crystal; system; functional; remark; result
an N dangling bond (backed by three Ga) near the interface of SiO2 on GaN(1-100); 1.0 Å into the GaN from interface 1; DFT-HSE06; "one site in one model; this method failed its lab check on Si and SiC"; Fermi level position above the GaN VBM where the stable charge state changes between 0 and -1 1.41 eV
vacant O site near the boundary between Al2O3 and GaN(0001); 1.7 Å into the amorphous Al2O3 from interface 2, the N face, (000-1), of GaN against Al2O3, at a site bonded to 3 Al; DFT-r2SCAN; "one site in one model; the defect moves or rebonds away from this site; a lower structure may be missing; the same calculation in HSE06 missed its lab check"; Fermi level position above the GaN VBM where the stable charge state changes between +2 and 0 1.67 eV